When the band of the Si-O stretch of OH bonded to Hf and Si (mixed with the motion of the slab's own bonds; one mode per cell) at the reacting site before the step O-H* + (O)2HfCl2* → (O)3HfCl* + HCl (earlier: HfCl4 binds at O-H and loses Cl as HCl, then the grafted group loses Cl as HCl to another O-H) on amorphous SiO₂ with a surface OH density of 4.1 nm⁻² (1.5 nm² cell) is calculated with rev-vdW-DF2 (remark: such values missed their lab check in r2SCAN+rVV10; one small patch, and a learned potential made the glass), the harmonic frequency is 780 cm⁻¹.
We ran PBEsol on the band of the symmetric C-H stretch of CH3 bonded to Si (one mode per cell) at the reacting site before the step SiH2CH3* → SiH* + CH4(g) (at two bonded surface atoms (Si-SiH2CH3 and Si-H)) on otherwise hydrogen-terminated Si(110) surface (1.3 nm² cell) and found that its harmonic frequency is 2953 cm⁻¹.